At the HSE06 level, rubidium silver tantalum sulfide (Rb2AgTaS4) (Fddd) shows a calculated smallest direct gap of 3.21 eV.
At the HSE06 level, Na2Mg(CO3)2 (R-3) shows a calculated smallest direct gap of 6.70 eV, a ρ_calc of 2.73 g cm⁻³ and a formation energy ΔE_cp relative to the most competing phases of -10 meV per atom. When it is measured, the density is 2.734 g/cm³ (hexagonal, single crystal).
At the HSE06 level, NaAgS (P4222) shows a calculated smallest direct gap of 2.86 eV.
At the r²SCANh level, CuPN2 (Pna2_1) shows a calculated smallest direct gap of 3.44 eV, a ρ_calc of 5.30 g cm⁻³ and a formation energy ΔE_cp relative to the most competing phases of 20 meV per atom.
At the HSE06 level, Ca5Al2As2S5 (P3m1) shows a calculated smallest direct gap of 2.61 eV.
At the HSE06 level, sodium aluminum selenide (NaAlSe2) (I4/mcm) shows a calculated smallest direct gap of 3.51 eV.
At the r2SCAN level, marcasite LiO2 (Pnnm) shows a calculated smallest direct gap of 0.68 eV.
At the r²SCAN+rVV10 level, SrMgPF (P4/nmm) shows a calculated smallest direct gap of 2.14 eV.
At the HSE06 level, NaLi2B2O4F (Amm2) shows a calculated smallest direct gap of 6.84 eV.
At the HSE06 level, cesium tungsten selenide (Cs2WSe4) (I4_1/a) shows a calculated smallest direct gap of 2.83 eV.
At the HSE06 level, Sr3V2O8 (R-3m) shows a calculated smallest direct gap of 5.47 eV. When it is measured, the optical gap is 3.85 eV (rhombohedral, fundamental absorption boundary, optical absorption).
According to HSE06, zinc beryllium nitride (ZnBe2N2) (P-3m1) has a calculated smallest direct gap of 5.07 eV.